Simulation summary

Crystal; Symmetry; System; Theory; Remark; Result
InPtRhSc; -; (100) surface slab, thickness ~11 Å, Cd replacing the outermost In atoms; DFT (PBEsol); -; D(E) averaged from about 0.2 eV below to about 0.2 eV above E_F 0.531 states/eV per atom
orthorhombic Cd2MgSe3; Imm2, #44; -; DFT (PBEsol); -; volume 27.5 Å^3/atom
wolframite indium tantalate; -; Ge_Ta, 1 of 4 replaced; DFT (r2SCAN); -; "total spin moment m_s of the cell 1 Bohr magnetons; max. atomic spin moment m_s 0.339 Bohr magnetons"
cubic Co4YMg; F-43m, #216; -; DFT (PBEsol); -; heat of formation -0.14 eV atom⁻¹
RhPdGa; I4mm; Co substituting for Pd, 1 in 9; DFT (PBEsol); -; "D(E) averaged from about 0.4 eV below to about 0.4 eV above E_F 0.728 states/eV per atom; spin polarization ratio near the Fermi energy -13.41 %; total spin moment m_s of the cell 2.1 Bohr magnetons; max. atomic spin moment m_s 1.635 Bohr magnetons"
AgCu3Zn4; P4/mmm; -; hybrid DFT (HSE06); -; D(E) averaged from about 0.4 eV below to about 0.4 eV above E_F 0.207 states/eV per atom
NiHf2GeSi; -; (010) surface slab, approximately 8 Å thick, indexed in the unit cell of the ordered structure; DFT (PBEsol); -; electron work function 4.40 eV
tetragonal Ga4ZnMg5; P4/mmm, #123; (110) slab, 7.0 Å thick film; DFT (r2SCAN); -; "mean nearest-neighbor separation 2.862 Å; geometric slab thickness excluding atomic radii 5.005 Å; min. internuclear distance 2.790 Å"
tetragonal Zn2La4O; I4/mmm, #139; (001) slab, 21.8 Å thick film; HSE12; -; D(E) averaged from about 0.2 eV below to about 0.2 eV above E_F 0.432 states/eV per atom
monoclinic Bi4Pt2Rh; C2/m, #12; -; PET-MAD-S 1.6 (machine-learned potential); -; volume 24.4 Å^3/atom
orthorhombic silver thioarsenate; Pmn21, #31; -; r²SCAN-L; -; "theoretical width of the largest electronic gap close to E_F 0.875 eV; theoretical energy gap between occupied and unoccupied states 0.705 eV"
monoclinic AlGaIn2P4; Pm, #6; neutral V_In (site 2 of 4), relative to the pure elements, supercell of 32 atoms; PET-MAD-S 1.6 (machine-learned potential); -; defect formation energy 4.25 eV
trigonal MnLiTlRbH6; P3m1, #156; -; DFT (LDA); -; theoretical energy gap 0.00 eV
trigonal Zn5Cd3O8; P3m1, #156; -; HISS; -; "theoretical width of the largest electronic gap close to E_F 1.886 eV; theoretical energy gap between occupied and unoccupied states 1.886 eV"
delafossite CuLaO2; R-3m, #166; P_Cu, 1 of 8 replaced; hybrid DFT (HSE06); -; substitution energy E_sub 0.10 eV
tetragonal Zn4CdTe5; I-4, #82; (100) slab, 14.6 Å thick film; DFT (PBEsol); -; VBM depth below vacuum 5.25 eV
cubic Al12Cr; Im-3, #204; (001) slab, 11.2 Å thick film; hybrid DFT (HSE06); -; theoretical energy gap 0.00 eV
rhombohedral Ga2SeS; R-3m, #166; Cl_S, 1 of 8 replaced; r²SCAN+rVV10; doubtful: the moment doesn't fit the electron count, so bands are partly filled on this k-mesh; "total spin moment m_s of the cell 0.778 Bohr magnetons; max. atomic spin moment m_s 0.050 Bohr magnetons"
tetragonal Nb2Ba3S7; I4/mmm, #139; -; r²SCAN+SOC; -; D(E) averaged from about 0.4 eV below to about 0.4 eV above E_F 0.262 states/eV per atom
monoclinic PdMnO4; P21/c, #14; neutral V_Pd, 36-site supercell; r²SCAN+rVV10; doubtful: the moment doesn't fit the electron count, so bands are partly filled on this k-mesh; theoretical energy gap between occupied and unoccupied states 0.000 eV
tetragonal Sn2Ni4Ca; I4/mcm, #140; -; r²SCAN-L; -; theoretical energy gap 0.00 eV
monoclinic Al5InAs6; Pm, #6; -; DFT (PBEsol); -; reciprocal of the direction-averaged inverse hole effective mass 0.216 mₑ
HgCd2Te3; -; (100) surface slab, thickness ≈ 14 Å, indexed as {11-20} in the underlying hexagonal cell, S substituted for the outermost Te; PBEsol+D3; -; electron affinity 4.43 eV
Co2PtTe6; P-31m; -; PET-OMat-S (machine-learned potential); -; heat of formation -0.28 eV atom⁻¹
VP2O7; P1; -; TASK; -; max. atomic spin moment m_s 1.138 Bohr magnetons
In2SbBi; I-42d; (110) surface, 4.7 Å film; DFT (r2SCAN); -; electron affinity 3.65 eV
PtS2; R-3m; sheet, 2 layers; HSE06+D3; -; "mean nearest-neighbor separation 2.369 Å; thickness between the outermost atoms 8.048 Å; average interlayer distance d 5.594 Å"
tetragonal RuLaNAs; P4/nmm, #129; -; DFT (r2SCAN); -; "a 4.080 Å; length of lattice vector c 8.315 Å"
rhombohedral TiIn2CaO6; R3, #146; neutral Ca_i, 40-site supercell; r²SCAN+D3(BJ); -; "theoretical width of the largest electronic gap close to E_F 3.202 eV; theoretical energy gap between occupied and unoccupied states 0.000 eV"
rhombohedral GaZnAsS; R3m, #160; In_Ga, 1 of 13 replaced; PET-MAD-S 1.6+D3(BJ) (machine-learned potential); -; substitution energy E_sub 0.45 eV
orthorhombic Li2Cs3Br5; Imm2, #44; -; hybrid DFT (HSE06); -; "a 4.418 Å; unit-cell parameter b 25.45 Å; length of lattice vector c 6.225 Å"
WTe2; -; sheet; DFT (r2SCAN); -; "a 3.561 Å; thickness between the outermost atoms 3.586 Å"